DFT results

| formula | system | functional | remark | result |
|---|---|---|---|---|
| reaction Mo(PhEt)2* → Mo(PhEt)* + PhEt* on Mo(110) precovered with 4.6 O per nm² | 1.75 nm² cell, PhEt: ethylbenzene | RPBE//rev-vdW-DF2 | the path may rise further; only an estimate, as no saddle converged; the reactant is unbound in this method, so this means little | activation energy from the adsorbed reactant 0.83 eV |
| SiH3N(CH3)2* dissociation to SiH2N(CH3)2* + H* on the (10-12) face of Si-terminated NbSi2 carrying 3.9 CH3O per nm² | slab cell with a surface area of 1.53 nm² | harmonic transition-state theory on RPBE//rev-vdW-DF2 | an adsorbed state may be short-lived; the layer rearranges into a higher form than its reference, and a lower one may exist; may be too fast, as any rise to the separated fragments isn't counted | log10 of the forward rate constant in s⁻¹ at 200 °C 13.0; log10 of the forward rate constant in s⁻¹ at 300 °C 13.1; log10 of the forward rate constant in s⁻¹ at 400 °C 13.1 |